Computed values

Crystal, Space group, Case, Theory, Remark, Result
Co2GaY6, "Immm, #71", dilute Al dopant, DFT (r2SCAN), it replaces Ga, solution enthalpy at the solid solubility limit -0.17 eV; solute-induced volume change 3.3 Å³ per solute atom
beta-GaS, P63/mmc, "Ga and S on each other's sites, charge: 0", r2SCAN+rVV10, "ends as another defect, in which an exchanged atom lies far from the site that it was given", antisite pair formation energy (nearby sites) 5.98 eV
Ga6O14Sr5, "P21/c, #14", "Ga monovacancy, atomic position 4e: 0.39, 0.06, 0.21", r2SCAN with HSE06 band edges, further charges may be stable, number of unpaired electrons in the +3 charge state 0.00; number of unpaired electrons in the +2 charge state 1; number of unpaired electrons in the +1 charge state 0.00; number of unpaired electrons in the -1 charge state 0.00; number of unpaired electrons in the -3 charge state 0.00
Pd2ScSn2(1 0 0), "Pmmn, #59", "top layer Pd2ScSn2, then Pd2ScSn2", DFT (r2SCAN), -, vacuum work function 4.3 eV
PbSb2O6-type SrSb2O6, P-31m, "(10-10) surface, ending in half a plane of SrO2 over Sb", DFT (r2SCAN), -, vertical relaxation of surface oxygen (negative towards the centre of the slab) 0.00 Å; vertical relaxation of surface strontium (negative towards the centre of the slab) -0.14 Å
In5Sr3(0 0 1), "Cmcm, #63", "top layer SrIn, then Sr and, on the other side, top layer Sr, then In", DFT (r2SCAN), -, average surface formation energy 0.64 J/m2; directionally averaged mean tensile surface stress f 0.4 N/m
Br3Li6N, "Ibca, #73", small electron polaron, DFT (r2SCAN), no self-trapped carrier was found, polaron binding energy 0.00 eV
CuGaTe4Zn2, "I-42m, #121", "Cu_Zn–Zn_Cu double antisite, charge: 0", r2SCAN+rVV10, -, antisite pair formation energy (nearby sites) 0.20 eV
S2Se3Sn4(2 0 -1), "C2/m, #12", "top layer a half-occupied layer of Sn, then S and, on the other side, top layer a half-occupied layer of Sn, then Se", r2SCAN+rVV10, -, average surface formation energy 0.30 J/m2; directionally averaged mean tensile surface stress f 0.7 N/m
Fr4ReN3, C2/c, -, r2SCAN+rVV10, -, theoretical band gap 1.8 eV
C14H12CdN8S2(0 1 1), "P-1, #2", "top layer H (out of HN), then H (out of CH), H, C (out of CS) and H, from the bulk band edges", r2SCAN+rVV10, -, VBM depth below vacuum 5.8 eV
AgAsGa2Se2, "I-4m2, #119", C at the As position, r2SCAN+rVV10 with HSE06 band edges, -, (0/−) charge transition level above the VBM 0.06 eV; (0/−) charge transition level below the CBM 0.86 eV
Ca2GeS4(1 1 0), "Pnma, #62", "top layer S, then S", r2SCAN+rVV10, -, vertical relaxation of surface sulfur (negative towards the centre of the slab) -0.45 Å
Ga2IrSc4Zn(0001), "R-3m, #166", "top layer a half-occupied layer of Zn, then Sc", DFT (r2SCAN), -, vacuum work function 3.6 eV
As2SiTi6(10-10), "P-62m, #189", "top layer Ti, then As", DFT (r2SCAN), -, mean in-plane tensile surface stress 0.7 N/m
alpha-Cl2Hg3S2(1 0 0), "I213, #199", "top layer Hg, then 2 S, from the bulk band edges", hybrid DFT (HSE06), -, CBM depth below vacuum 3.7 eV
Li2O(1 0 1), "Pnma, #62", "top layer Li2O, then Li", DFT (r2SCAN), "The electron affinity lies outside the usual range, so it may be wrong", theoretical electronic band gap of the surface 1.95 eV
wurtzite AlN, P63mc, C on N's site next to C on N's site, hybrid DFT (HSE06), C_N–C_N(+4) may not be converged, magnetic moment (q = +4) 0 μB
GeRhTa, "Pnma, #62", dilute Te dopant, DFT (r2SCAN), it replaces Ge, solution enthalpy at the solid solubility limit 1.73 eV; solute-induced volume change 7.6 Å³ per solute atom
Hf2NiRuSb2(0 0 1), "I-42d, #122", "top layer NiRu, then Hf2Sb2, from the bulk band edges", DFT (r2SCAN), -, CBM depth below vacuum 3.5 eV
B3CNb3, "Cmcm, #63", dilute O at the C position, DFT (r2SCAN), with a chemical potential of -0.18 eV for the replaced atom, solution energy relative to the elemental solute -2.83 eV
Si-I, -, Ga–Fe complex (Ga_Si–Fe_i), DFT (r2SCAN), -, pair binding energy (energy released on pairing) for Ga_Si (q = -1) + Fe_i (q = +1) ⇌ (Ga_Si–Fe_i) (q = 0) 0.57 eV
Ag2HfF6, P-62m, Sc on Hf's site, r2SCAN with HSE06 band edges, further charges may be stable, "spectral width of the emission at T = 300 K (e⁻ capture, initial q = 0) 0.73 eV"
InPaI6, C2/m, -, r2SCAN+rVV10, -, theoretical band gap 0.9 eV